At the DFT-HSE06 level, diffusion of the B interstitial or interstitialcy along the Σ19 (331)[1-10] symmetric tilt grain boundary in diamond-cubic Si (q = 0) (remark: not checked against measurements) shows a segregation energy relative to the same defect in bulk Si (negative = favorable) of -1.09 eV. At the DFT (LDA) level, wurtzite-structure AlN containing 16.7 at.% zinc and 16.7 at.% zirconium relative to total cations ((0001) film, equibiaxial strain -2%, one SQS realization (Al32Zn8Zr8N48), single polarization domain) (remark: not checked against measurements) shows a piezoelectric coefficient e33 of 1.76 C m⁻², a piezoelectric coefficient e31 of -0.82 C m⁻², a piezoelectric coefficient e15 of -0.54 C m⁻² and an e31,f of -1.60 C m⁻².